Calculated properties

When MgCdSe2 (space group Pmc21) is calculated with r2SCAN, the density is 4.446 g cm⁻³, the average nearest-neighbor distance is 2.592 angstrom, the unit cell dimension a is 4.282 angstrom, the length of lattice vector b is 7.389 angstrom, the unit cell dimension c is 6.956 angstrom and the shortest Cd nearest-neighbor distance is 2.656 angstrom. When trigonal TiSnPtS6 (space group #156) is calculated with optB88-vdW, the ΔH_f is -0.83 eV/atom. When Tl2AlH5 (space group P4/mmm) is calculated with HLE16, the CBM effective mass is 0.32 m_0. When orthorhombic Al4AsBi3 (space group #25) is calculated with LDA, the ΔH_f is -0.04 eV/atom. We ran r2SCAN on Fr2NaGaCl3F3 (space group Fmm2) and found that its orientationally averaged electronic relative permittivity ε_r,∞ is 2.530 and its long-wavelength refractive index n_∞ averaged over polarisation directions is 1.591. When monoclinic Mg2As2S4BrCl (space group #8) (keeping the Mg2Sb2S4BrCl lattice) is calculated with r2SCAN (remark: without LO-TO splitting), the highest optical phonon frequency at Γ is 387 cm-1. We ran r2SCAN on tetragonal Zr4RhGa (space group #97) and found that its theoretical energy gap is 0.00 eV. We ran r2SCAN on rhombohedral SrCaS2 (space group #166) and found that its volume per atom is 25.4 Å³ per atom. When monoclinic Mg2VTaN4 (space group #10) is calculated with HSE06, the net magnetic moment μ is 0.25 Bohr magnetons per atom. We ran SevenNet-0 (machine-learned potential) on trigonal Ba3Bi2 (space group #164) (keeping the Sr3Bi2 lattice) and found that its lowest zone-centre optic mode frequency (negative when imaginary) is 39.77 cm-1. When orthorhombic TiRhCoNi (space group #47) is calculated with PBEsol+DMFT, the theoretical energy gap is 0.00 eV. We ran HSE06 on SrSi2 (space group P63/mmc) and found that its electronic DOS in a window of about ±0.4 eV centered on the Fermi energy is 0.244 states/eV per atom. When Sc4IrAu (space group P4/mmm) is calculated with PBEsol+SOC (remark: doubtful), the electronic DOS in a window of about ±0.2 eV centered on the Fermi energy is 1.509 states/eV per atom. When tetragonal ScNbMn2 (space group #123) is calculated with rev-vdW-DF2, the volume per atom is 14.9 Å³ per atom. We ran HSE06 on In4AlN2Sb3 (space group R3m) (on the lattice of In4AlN2As3) (remark: doubtful) and found that its electronic DOS in a window of about ±0.2 eV centered on the Fermi energy is 0.119 states/eV per atom. When trigonal In2Ga4P3As3 (space group #156) is calculated with rev-vdW-DF2 (remark: doubtful: the gap is so narrow that the bands may be crossed or inverted), the theoretical energy gap is 0.06 eV.